When tetragonal AgCuSn (I4/mmm) is calculated with PET-OMat-S (machine-learned potential), the lowest optical phonon frequency at Γ (imaginary shown as negative) is 60.82 cm-1. When orthorhombic ZrTiGe₂ (Amm2) is calculated with PBE (remark: without LO-TO splitting), the maximum zone-center phonon frequency (no LO-TO splitting) is 266 cm-1.